Calculated properties

DFT-PBEsol run on cubic SiC in F-43m, constant hydrostatic P = −2 GPa, tension ∥ [100], other σij relaxed, σ and ε referenced to the state under P alone finished: tensile Cauchy stress σ at a strain of 1% = 3.21 GPa, tensile Cauchy stress σ at a strain of 2.5% = 8.19 GPa, tensile Cauchy stress σ at a strain of 5% = 16.9 GPa, tensile Cauchy stress σ at a strain of 7.5% = 25.8 GPa, tensile Cauchy stress σ at a strain of 10% = 34.8 GPa, tensile Cauchy stress σ at a strain of 12.5% = 43.6 GPa
rev-vdW-DF2 run on HfS2 in P-3m1, 1T polytype, in tension along [0001], other stresses relaxed finished: tensile Cauchy stress σ at a strain of 1% = 0.35 GPa, tensile Cauchy stress σ at a strain of 2.5% = 0.76 GPa, tensile Cauchy stress σ at a strain of 5% = 1.22 GPa, tensile Cauchy stress σ at a strain of 7.5% = 1.46 GPa, tensile Cauchy stress σ at a strain of 8.8% = 1.55 GPa, tensile Cauchy stress σ at a strain of 10% = 1.57 GPa
DFT (r2SCAN) run on ZnTe in F-43m, in tension along [100], other stresses relaxed finished: tensile Cauchy stress σ at a strain of 1% = 0.46 GPa, tensile Cauchy stress σ at a strain of 2.5% = 1.16 GPa, tensile Cauchy stress σ at a strain of 5% = 2.42 GPa, tensile Cauchy stress σ at a strain of 7.5% = 3.72 GPa, tensile Cauchy stress σ at a strain of 10% = 5.09 GPa, tensile Cauchy stress σ at a strain of 12.5% = 6.46 GPa
DFT-PBEsol run on Ge in Fd-3m, ordered alloy with Si substituting for 1 of 32 Ge atoms, Ge31Si (I-43m), uncharged cell, stretched in the [111] direction with all other strains free to relax finished: tensile Cauchy stress σ at a strain of 15% = 13.6 GPa, tensile Cauchy stress σ at a strain of 17.5% = 13.9 GPa, tensile Cauchy stress σ at a strain of 20% = 13.7 GPa, tensile Cauchy stress σ at a strain of 22.5% = 13.5 GPa, tensile Cauchy stress σ at a strain of 25% = 11.5 GPa
DFT (r2SCAN) run on cubic InAs in F-43m, under uniaxial tension along [210], all other stress components relaxed finished: tensile Cauchy stress σ at a strain of 26.2% = 9.93 GPa, tensile Cauchy stress σ at a strain of 27.5% = 9.20 GPa
DFT-PBEsol run on Mo in Im-3m, ordered alloy with Si substituting for 1 of 16 Mo atoms, Mo15Si (Pm-3m), neutral cell, [100] uniaxial tension with lateral and shear stresses relaxed finished: tensile Cauchy stress σ at a strain of 13.8% = 24.9 GPa, tensile Cauchy stress σ at a strain of 15% = 23.8 GPa
DFT-PBEsol run on trigonal Pd2Al3 in P-3m1, D5₁₃ structure, uniaxial tension along [2-1-10], all other stress components relaxed (remark: past the first instability in r2SCAN) finished: tensile Cauchy stress σ at a strain of 15% = 19.2 GPa, tensile Cauchy stress σ at a strain of 17.5% = 20.2 GPa, tensile Cauchy stress σ at a strain of 20% = 20.7 GPa, tensile Cauchy stress σ at a strain of 22.5% = 20.8 GPa, tensile Cauchy stress σ at a strain of 25% = 20.6 GPa, tensile Cauchy stress σ at a strain of 27.5% = 20.2 GPa
DFT-PBEsol run on TaC in Fm-3m, in tension along [110], other stresses relaxed (remark: past the first instability in r2SCAN) finished: tensile Cauchy stress σ at a strain of 25% = 59.1 GPa, tensile Cauchy stress σ at a strain of 27.5% = 60.9 GPa, tensile Cauchy stress σ at a strain of 30% = 63.1 GPa, tensile Cauchy stress σ at a strain of 32.5% = 64.7 GPa, tensile Cauchy stress σ at a strain of 35% = 65.5 GPa, tensile Cauchy stress σ at a strain of 37.5% = 65.7 GPa
RPBE run on NbP in I41md, NbAs-type structure, in tension along [001], other stresses relaxed finished: tensile Cauchy stress σ at a strain of 1% = 1.96 GPa, tensile Cauchy stress σ at a strain of 2.5% = 4.70 GPa, tensile Cauchy stress σ at a strain of 5% = 8.93 GPa, tensile Cauchy stress σ at a strain of 7.5% = 12.6 GPa, tensile Cauchy stress σ at a strain of 10% = 16.0 GPa, tensile Cauchy stress σ at a strain of 12.5% = 19.1 GPa
RPBE run on cubic PtAl2 in Fm-3m, C1 (fluorite) structure, fully relaxed tensile deformation in the [221] direction (remark: past the first instability in r2SCAN) finished: tensile Cauchy stress σ at a strain of 27.5% = 16.6 GPa, tensile Cauchy stress σ at a strain of 30% = 16.5 GPa, tensile Cauchy stress σ at a strain of 32.5% = 15.7 GPa
DFT (r2SCAN) run on hexagonal BeO in P63mc, wurtzite-type, stretched along [0001] with transverse and shear stresses relaxed to zero finished: tensile Cauchy stress σ at a strain of 1% = 4.57 GPa, tensile Cauchy stress σ at a strain of 2.5% = 11.1 GPa, tensile Cauchy stress σ at a strain of 5% = 20.8 GPa, tensile Cauchy stress σ at a strain of 7.5% = 28.1 GPa, tensile Cauchy stress σ at a strain of 8.8% = 30.2 GPa, tensile Cauchy stress σ at a strain of 10% = 31.2 GPa
DFT-PBEsol run on cubic BaF2 in Fm-3m, C1 (fluorite) structure, fully relaxed tensile deformation in the [110] direction finished: tensile Cauchy stress σ at a strain of 15% = 7.62 GPa
RPBE run on ZrN in Fm-3m, under a constant hydrostatic pressure of 4 GPa, in tension along [111], other stresses relaxed, stress and strain counted from the hydrostatic state finished: tensile Cauchy stress σ at a strain of 15% = 44.7 GPa, tensile Cauchy stress σ at a strain of 17.5% = 51.4 GPa, tensile Cauchy stress σ at a strain of 20% = 57.7 GPa
RPBE run on hexagonal ZnS in P63mc, wurtzite-type, stretched along [10-10] with transverse and shear stresses relaxed to zero finished: tensile Cauchy stress σ at a strain of 13.8% = 8.26 GPa, tensile Cauchy stress σ at a strain of 15% = 7.31 GPa
DFT-PBEsol run on cubic NbC in Fm-3m, under uniaxial tension along [111], all other stress components relaxed (remark: past the first instability in r2SCAN) finished: tensile Cauchy stress σ at a strain of 27.5% = 76.5 GPa, tensile Cauchy stress σ at a strain of 30% = 77.9 GPa, tensile Cauchy stress σ at a strain of 32.5% = 78.5 GPa, tensile Cauchy stress σ at a strain of 35% = 78.6 GPa, tensile Cauchy stress σ at a strain of 37.5% = 77.6 GPa, tensile Cauchy stress σ at a strain of 40% = 75.0 GPa
DFT (r2SCAN) run on tetragonal TaAl3 in I4/mmm, D0₂₂, ideal tension in [101], relaxed transverse and shear stresses finished: tensile Cauchy stress σ at a strain of 1% = 2.69 GPa, tensile Cauchy stress σ at a strain of 2.5% = 6.37 GPa, tensile Cauchy stress σ at a strain of 5% = 11.6 GPa, tensile Cauchy stress σ at a strain of 7.5% = 15.7 GPa, tensile Cauchy stress σ at a strain of 10% = 18.6 GPa, tensile Cauchy stress σ at a strain of 12.5% = 20.5 GPa